DFT results

We ran r²SCAN+U on Ba$_{6}$Ni$_{5}$O$_{15}$ (space group R32) and found that its elastic constant (C11) is 173 GPa, its elastic constant (C12) is 76.4 GPa, its elastic constant (C13) is 58.0 GPa, its elastic constant (C33) is 263 GPa, its elastic constant (C44) is 40.5 GPa and its elastic constant (C14) is -1.0 GPa. When BaVF$_{5}$ (space group P2$_{1}$2$_{1}$2$_{1}$) is calculated with r²SCAN+U, the elastic constant (C11) is 40.5 GPa, the elastic constant (C12) is 33.4 GPa, the elastic constant (C13) is 24.3 GPa, the elastic constant (C22) is 72.8 GPa, the elastic constant (C23) is 27.2 GPa and the elastic constant (C33) is 108 GPa.